Simulation summary

At the r2SCAN meta-GGA level, tetragonal lanthanum palladium copper silicide LaPdCuSi₂ (space group I4̄m2) shows a ratio of the second-greatest to the greatest of the three principal plasma energies of 0.80, a share of sunlight that a flat surface absorbs of 45 %, a transmittance of daylight through a film 200 nm thick of 0.00 %, a plasmonic quality −ε1/ε2 at 555 nm of 0.00, a reflectance at 555 nm of 43 % and a contrast of the reflectance between polarisations at 555 nm of 2 points.
At the r2SCAN meta-GGA level, BaNb4O6 (space group P4/mmm) shows a ratio of the second-greatest to the greatest of the three principal plasma energies of 1, a share of sunlight that a flat surface absorbs of 59 %, a transmittance of daylight through a film 10 nm thick of 37 %, a plasmonic quality −ε1/ε2 at 633 nm of 0.00, a reflectance at 633 nm of 42 % and a contrast of the reflectance between polarisations at 633 nm of 5 points.
At the r2SCAN+rVV10 level, CdI2-type hafnium(IV) telluride (remark: only rough, in a semimetal) shows a ratio of the second-greatest to the greatest of the three principal plasma energies of 1.
According to r2SCAN meta-GGA, tetragonal uranium platinum carbide U₂PtC₂ (space group I4/mmm) has a ratio of the second-greatest to the greatest of the three principal plasma energies of 1, a share of sunlight that a flat surface absorbs of 51 %, a transmittance of daylight through a film 200 nm thick of 0.00 %, a plasmonic quality −ε1/ε2 at 555 nm of 0.00, a reflectance at 555 nm of 47 % and a contrast of the reflectance between polarisations at 555 nm of 3 points.
According to r2SCAN meta-GGA, MnP-type tungsten monophosphide has a ratio of the second-greatest to the greatest of the three principal plasma energies of 0.93, a share of sunlight that a flat surface absorbs of 45 %, a transmittance of daylight through a film 200 nm thick of 0.00 %, a plasmonic quality −ε1/ε2 at 555 nm of 0.00, a reflectance at 555 nm of 53 % and a contrast of the reflectance between polarisations at 555 nm of 4 points.
At the r2SCAN meta-GGA level, orthorhombic lanthanum rhodium phosphide La₃Rh₄P₄ (space group Immm) shows a ratio of the second-greatest to the greatest of the three principal plasma energies of 0.94, a share of sunlight that a flat surface absorbs of 53 %, a transmittance of daylight through a film 10 nm thick of 27 %, a plasmonic quality −ε1/ε2 at 633 nm of 0.00, a reflectance at 633 nm of 49 % and a contrast of the reflectance between polarisations at 633 nm of 5 points.
At the r2SCAN meta-GGA level, trigonal La-Ag-Tl compound La₃Ag₂Tl (space group P3̄m1) shows a ratio of the second-greatest to the greatest of the three principal plasma energies of 1, a share of sunlight that a flat surface absorbs of 41 %, a transmittance of daylight through a film 200 nm thick of 0.00 %, a plasmonic quality −ε1/ε2 at 555 nm of 0.29, a reflectance at 555 nm of 57 % and a contrast of the reflectance between polarisations at 555 nm of 1 points.
According to r2SCAN meta-GGA, tetragonal Ba-Ag-In-Sn compound BaAgIn₂Sn (space group I4mm) has a ratio of the second-greatest to the greatest of the three principal plasma energies of 1, a share of sunlight that a flat surface absorbs of 41 %, a transmittance of daylight through a film 10 nm thick of 19 %, a plasmonic quality −ε1/ε2 at 633 nm of 0.18, a reflectance at 633 nm of 62 % and a contrast of the reflectance between polarisations at 633 nm of 9 points.
According to r2SCAN meta-GGA, ScRhGe (space group Pnma) has a ratio of the second-greatest to the greatest of the three principal plasma energies of 0.88, a share of sunlight that a flat surface absorbs of 49 %, a transmittance of daylight through a film 10 nm thick of 24 %, a plasmonic quality −ε1/ε2 at 633 nm of 0.00, a reflectance at 633 nm of 45 % and a contrast of the reflectance between polarisations at 633 nm of 4 points.
At the r2SCAN meta-GGA level, orthorhombic tantalum aluminum carbide Ta₃AlC (space group Cmcm) shows a ratio of the second-greatest to the greatest of the three principal plasma energies of 0.98, a share of sunlight that a flat surface absorbs of 45 %, a transmittance of daylight through a film 200 nm thick of 0.00 %, a plasmonic quality −ε1/ε2 at 555 nm of 0.00, a reflectance at 555 nm of 52 % and a contrast of the reflectance between polarisations at 555 nm of 3 points.
At the r2SCAN meta-GGA level, Zr2Si (space group I4/mcm) shows a ratio of the second-greatest to the greatest of the three principal plasma energies of 0.60, a share of sunlight that a flat surface absorbs of 44 %, a transmittance of daylight through a film 10 nm thick of 25 %, a plasmonic quality −ε1/ε2 at 633 nm of 0.00, a reflectance at 633 nm of 54 % and a contrast of the reflectance between polarisations at 633 nm of 6 points.
According to r2SCAN meta-GGA, trigonal Sr-Mg-In compound Sr₃Mg₂In (space group P3̄m1) has a ratio of the second-greatest to the greatest of the three principal plasma energies of 0.98, a share of sunlight that a flat surface absorbs of 36 %, a transmittance of daylight through a film 200 nm thick of 0.00 %, a plasmonic quality −ε1/ε2 at 555 nm of 0.85, a reflectance at 555 nm of 66 % and a contrast of the reflectance between polarisations at 555 nm of 3 points.